Computed values

crystal; symmetry; method; remark; result
KTlTeSe₄; Cm, no. 8; DFT (r2SCAN); -; lowest q = 0 optical phonon frequency ν_opt (minus sign if imaginary) 32.05 cm-1
CsRb₃Tl₂In₂Te₄; Pm, no. 6; DFT-LDA; -; volume per atom 39.1 Å³ per atom
SrCa₂S₃; P3̄m1, no. 164; DFT (PBEsol); without LO-TO splitting; highest phonon wavenumber at q = 0 (without LO–TO splitting) 308 cm-1
LaPd₅P; P4/mmm, no. 123; hybrid DFT (HSE06); -; calculated electronic band gap 0.00 eV